* ordered PbSe0.5Te0.5 (11-20) surface [R-3m], 4.5 Å film: DFT-PBE ⟨d_NN⟩ 2.911 Å, slab thickness between the outermost nuclei 2.447 Å, shortest interatomic distance 2.860 Å
* ZrHf2TiO8 [P-1]: DFT-PBE E_f -3.37 eV per atom
* Al2Cu (001) surface [C2/m], 18.0 Å film: DFT-PBE E_surf 0.73 J/m^2
* Li2Sn5 [P4/mbm]: DFT-PBEsol (remark: doubtful) electronic density of states near the Fermi level (within about 0.4 eV) 0.346 states/eV per atom
* Pt2Rh [P-3m1], (0001) surface, 20.4 Å film: DFT-PBE E_surf 1.33 J/m^2
* MoReS2Se2 [Cm]: rev-vdW-DF2 volume 19.1 Å^3/atom
* TiTaRu4Al2 (11-20) surface [R-3m], 4.3 Å film: DFT-r2SCAN computed band gap E_g 0.00 eV
* Ba6N2BiSb [P-6m2]: RPBE volume 36.7 Å^3/atom